Ca3Al2Si2 in Immm, (010) surface, 11.1 Å film / LDA / density of states within about 0.2 eV of the Fermi level: 0.425 states/eV per atom
α-stannous sulfide in Pnma, Se_S, 1 out of 16 / HSE06 / theoretical widest gap near the Fermi level: 1.367 eV / theoretical gap between filled and empty levels: 1.367 eV [observed: undoped SnS (herzenbergite, Pnma): band gap = 1.1 eV (indirect)]
MgGa₂GeN₄ in Pmm2 / DD-RSH-CAM / theoretical band gap: 2.75 eV
InAl₂BN₄ in P4̄2m, neutral Al_In, pure-element reservoirs, 32-atom supercell / r²SCAN-L (remark: doubtful: it includes the strain energy of another functional's geometry) / formation energy: -3.93 eV
Mg2Zn3S3Te2 in R3m / HSE06 / lattice constant a: 4.126 Å / lattice constant c: 50.14 Å
HfRh₂Ga in I4/mmm, Ni_Rh, 1 out of 16 / PBEsol / density of states within about 0.4 eV of the Fermi level: 0.333 states/eV per atom
Cs₂TiClBr₅ in I4mm, (100) face, t_film = 14.9 Å / r²SCAN+SOC (remark: doubtful: it includes the strain energy of another functional's geometry) / surface energy: 0.10 J/m²
TaTi₂O₆ in P4₂/mnm, (001) face, t_film = 17.9 Å / SevenNet-l3i5 (machine-learned potential) / surface energy: 1.13 J/m²